Simulation summary

HSE06 hybrid DFT gives a Zn-for-Sn substitution next to a Zn-for-Sn substitution in tetragonal rutile tin dioxide (remark: the host may rearrange around Zn_Sn–Zn_Sn(-1)) a binding energy Eb (energy cost of separating the pair) for (Zn_Sn-Zn_Sn)′ from Zn_Sn′ + Zn_Sn× of 1.68 eV.
r2SCAN with HSE06 band edges gives a Zn vacancy defect in wurtsalt ZnZrN₂ (assuming phase equilibrium with the bulk decomposition products) an E_form at the VBM (q = +4) of -0.07 eV and an E_form at the VBM (q = -2) of 4.94 eV.
r2SCAN+rVV10 gives the (100) surface of magnesium cadmium selenide MgCd₂Se₃ (Imm2, orthorhombic) (terminated by MgCd₂Se₃ over MgCd₂Se₃, from the bulk band edges) an electron affinity of 4.5 eV.
r2SCAN with HSE06 band edges gives a Cl-for-O substitution in tilasite (CaMg(AsO₄)F) (Wyckoff site 8f, x = 0.18, y = 0.44, z = 0.92, optimal growth conditions for forming this defect) a ΔHf (EF = E_VBM + Eg/2) of 1.66 eV.
r2SCAN meta-GGA predicts that the random-alloy phase of V₃Se₂Te₂ (C2/m, monoclinic) has an average magnitude of the local V spin moment (atomic spheres) of 1.99 Bohr magnetons.
r2SCAN+rVV10 gives the (001) surface of GeAsP (P21) (ending in As over P) an As surface-atom displacement along the outward normal, referenced to the slab center of 0.03 Å.
HSE06 hybrid DFT predicts that the (001) surface of ruthenium phosphide RuP₃ (P1̄, triclinic) (terminated by P over Ru, from the bulk band edges) has an ionisation energy of 5.9 eV.
r2SCAN meta-GGA gives the (311̄) surface of calcium zirconium oxide Ca₂Zr₃O₈ (C2/m, monoclinic) (terminated by O over O and ZrO) an O surface-atom displacement along the outward normal, referenced to the slab center of -0.01 Å.